DFT results

LiMgH3 (R3c), zinc-for-lithium substitution
functional: the study of a defect in HSE06 (on r2SCAN's structures)
HSE06 donor level below the CBM: 1.10 eV
E_A − E_VBM of the defect (HSE06): 4.04 eV
HSE06 trap depth of the deepest defect level, relative to the nearest band edge: 1.10 eV